First-principles data

Task: estimate the HSE06 hybrid DFT result for C22H32N2O11 [P1, #1].
Answer: calculated smallest direct gap 5.58 eV and calculated E_gap with SO coupling 5.52 eV

Q: What does HSE06 hybrid DFT give for Cs2CdSn [Cmcm, #63]?
A: The calculated smallest direct gap is 0.63 eV, the calculated E_gap with SO coupling is 0.64 eV and the calculated minimum vertical band gap in the presence of SOC is 0.64 eV.

Q: What does HSE06 hybrid DFT give for calcium arsenide (Ca3As2) [P-3m1, #164]?
A: The calculated smallest direct gap is 2.09 eV and the calculated E_gap with SO coupling is 1.79 eV.

Task: estimate the HSE06 hybrid DFT result for CuPdRhS4 [Imma].
Answer: calculated smallest direct gap 0.72 eV, calculated E_gap with SO coupling 0.50 eV and calculated minimum vertical band gap in the presence of SOC 0.72 eV

Q: What does GW (G₀W₀@r2SCAN) give for CuAu-ordered Ga0.5Al0.5N?
A: The calculated smallest direct gap is 4.67 eV, the Z_VBM is 0.79, the spectral weight of the quasiparticle peak at the CBM is 0.83, the calculated E_gap with SO coupling is 4.67 eV and the calculated minimum vertical band gap in the presence of SOC is 4.67 eV.

Task: estimate the HSE06 hybrid DFT result for C30H24Mo4N6Ni2O14 [P-1].
Answer: calculated smallest direct gap 3.42 eV

Task: estimate the HSE06 hybrid DFT result for Tl2NpCl6 [P21/c, #14].
Answer: calculated smallest direct gap 3.40 eV

Task: estimate the HSE06 hybrid DFT result for KNaLaBiO5 [P4/nmm].
Answer: calculated smallest direct gap 2.75 eV, calculated E_gap with SO coupling 2.76 eV and calculated minimum vertical band gap in the presence of SOC 2.76 eV